DFT results

crystal  space group  theory  remark  result
intermetallic Al2Y  #227  r2SCAN + defect scattering theory  not checked against measurements; this defect holds the excess only below a site fraction of about 1e-12 at 400 °C  residual resistivity per at.% of excess Y (dilute limit, with Al vacancy as the compensating defect) 77.7 μΩ cm
YSi (yttrium silicide)  #63  r2SCAN + defect scattering theory  not checked against measurements; it's magnetic in only some functionals  residual resistivity per at.% of excess Y (dilute limit, with Si vacancy as the compensating defect) 127 μΩ cm